Computed values

amorphous SiO2 with 4.1 OH/nm², band of the Si-O stretch of OH bonded to Si (mixed with the motion of the slab's own bonds; the lower in wavenumber of 2 such; one mode per cell) at the reacting site before the step O-H* + SiPh(OMe)3 → O-SiPh(OMe)2* + MeOH, 1.5 nm² supercell; r²SCAN+rVV10 (remark: one small patch, and a learned potential made the glass; less sure, as it couples to atoms that were held); share of the named motion in the band: 76 %
amorphous Si3N4 with 4.3 NH2/nm² and 4.3 NH/nm², band of the wag of NH2 bonded to Si (one mode per cell), 1.2 nm² supercell; r²SCAN+rVV10 (remark: one small patch, and a learned potential made the glass; less sure, as it couples to atoms that were held); share of the named motion in the band: 71 %